| Formula | Case | Method | Remark | Result |
|---|---|---|---|---|
| amorphous In-Ga-Zn oxide (In:Ga:Zn = 5:1:3) | O atom (of a hydroxyl; neighbours Zn at 2.04 Å (which has 4 O), Zn at 2.11 Å (4 O), In at 2.30 Å (5 O); H at 0.991 Å; 0.99 Å from the defect) at an O vacancy holding two H (charge +2; as one H on metal and a hydroxyl; the missing O was bonded to 2 In and 1 Zn; nearest metals In at 2.0 Å, In at 2.1 Å, Zn at 2.3 Å, In at 3.2 Å and Zn at 3.3 Å) | LAK on r2SCAN geometries | such values missed their lab check; a learned potential made the glass | NQCC C_Q for ¹⁷O -4.74 MHz; ηQ 0.37 |
| amorphous InGaZnO4 cooled from the melt at 270 K/ps | O atom (bonded to 1 In and 2 Ga; 3.58 Å from the defect) at an O vacancy holding two H (charge 0; as two H on metals; the missing O was bonded to 2 In and 2 Zn; nearest metals Zn at 1.8 Å, Zn at 2.0 Å, In at 2.2 Å, Ga at 3.4 Å and Ga at 3.5 Å) | LAK on r2SCAN geometries | such values missed their lab check; a learned potential made the glass; includes a lasting rearrangement of the glass | NQCC C_Q for ¹⁷O 3.96 MHz |
| amorphous In-Ga-Zn oxide (In:Ga:Zn = 10:1:1) | O atom (bonded to 1 In, 1 Ga and 1 Zn at 1.85 to 2.06 Å), defect-free, quenched sample 4 | r2SCAN | such values missed their lab check; a learned potential made the glass | NQCC C_Q for ¹⁷O 5.50 MHz; ηQ 0.25 |
| In2O3 with an amorphous structure | O atom (bonded to 4 In; 3.88 Å from the defect) (the lower in coupling of 2 such) at interstitial H (charge -1; as a hydroxyl; nearest metals In at 2.6 Å, In at 2.7 Å, In at 2.8 Å, In at 2.9 Å and In at 3.0 Å) | HSE06 on r2SCAN geometries | such values missed their lab check; a learned potential made the glass; metals trap two of the electrons, and in HSE06 such forms are almost never as stable as charge +1; includes a lasting rearrangement of the glass | NQCC C_Q for ¹⁷O -3.37 MHz |
| amorphous oxide with a metal composition of In:Ga:Zn = 2:3:1 | O atom (bonded to 3 In and 1 Ga; 3.01 Å from the defect) at an O vacancy holding two H (charge +2; as one H on metal and a hydroxyl; the missing O was bonded to 1 In and 2 Ga; nearest metals Ga at 2.0 Å, In at 2.0 Å, Ga at 2.5 Å, Zn at 3.5 Å and Ga at 3.5 Å) | HSE06 on r2SCAN geometries | such values missed their lab check; a learned potential made the glass | NQCC C_Q for ¹⁷O 2.23 MHz |
| amorphous In-Ga oxide (In:Ga = 1:1) | O atom (bonded to 3 Ga; 2.82 Å from the defect) at interstitial H (charge -1; as a hydroxyl; nearest metals Ga at 2.4 Å, Ga at 2.4 Å, Ga at 2.6 Å, In at 2.9 Å and In at 3.1 Å) | HSE06 on r2SCAN geometries | such values missed their lab check; a learned potential made the glass; it may ionize in a larger cell; metals trap two of the electrons, and in HSE06 such forms are almost never as stable as charge +1; includes a lasting rearrangement of the glass | NQCC C_Q for ¹⁷O 5.14 MHz |
| amorphous Ga2O3 | O atom (bonded to 3 Ga at 1.84 to 1.99 Å), defect-free, quenched sample 3 | LAK on r2SCAN geometries | such values missed their lab check; a learned potential made the glass | NQCC C_Q for ¹⁷O 4.42 MHz |
| amorphous oxide with a metal composition of In:Ga:Zn = 2:1:1 | O atom (bonded to 3 In; 3.33 Å from the defect) at interstitial H (charge -1; as H on metal; nearest metals Ga at 1.5 Å, In at 2.3 Å, In at 2.9 Å, In at 3.1 Å and In at 3.3 Å) | LAK on r2SCAN geometries | such values missed their lab check; a learned potential made the glass; usually not the lowest form at this charge; includes a lasting rearrangement of the glass | NQCC C_Q for ¹⁷O 3.34 MHz |
| amorphous oxide with a metal composition of In:Ga:Zn = 1:1:2 | O atom (bonded to 2 In and 1 Ga; 3.49 Å from the defect) at an O vacancy (charge +2; the missing O was bonded to 1 In and 3 Zn; nearest metals In at 2.1 Å, Zn at 2.3 Å, Zn at 2.5 Å, Zn at 2.8 Å and Ga at 3.4 Å) | LAK on r2SCAN geometries | such values missed their lab check; a learned potential made the glass | NQCC C_Q for ¹⁷O 5.58 MHz |
| amorphous oxide with a metal composition of In:Ga:Zn = 4:1:1 | O atom (bonded to 2 In and 2 Ga; 3.29 Å from the defect) at interstitial H (charge -1; as H on metal; nearest metals In at 1.8 Å, In at 2.1 Å, Zn at 2.2 Å, Zn at 2.8 Å and Ga at 3.0 Å) | r2SCAN | such values missed their lab check; a learned potential made the glass; the structure isn't a minimum in HSE06; usually not the lowest form at this charge | NQCC C_Q for ¹⁷O -2.61 MHz; ηQ 0.18 |
| amorphous In-Ga-Zn oxide (In:Ga:Zn = 1:3:2) | O atom (bonded to 1 In and 2 Ga; to 2 In and 2 Ga without the defect; 2.60 Å from the defect) at an O vacancy holding one H (charge +1; as H on metal; the missing O was bonded to 2 In, 1 Ga and 1 Zn; nearest metals In at 2.1 Å, In at 2.2 Å, Ga at 2.2 Å, Zn at 2.6 Å and Zn at 3.6 Å) | LAK on r2SCAN geometries | such values missed their lab check; a learned potential made the glass | NQCC C_Q for ¹⁷O 5.29 MHz |
| amorphous oxide with a metal composition of In:Ga:Zn = 1:1:4 | O atom (bonded to 4 Zn at 1.91 to 2.18 Å), defect-free, quenched sample 4 | HSE06 on r2SCAN geometries | such values missed their lab check; a learned potential made the glass; the sign means little, as η is near 1 | NQCC C_Q for ¹⁷O 1.11 MHz |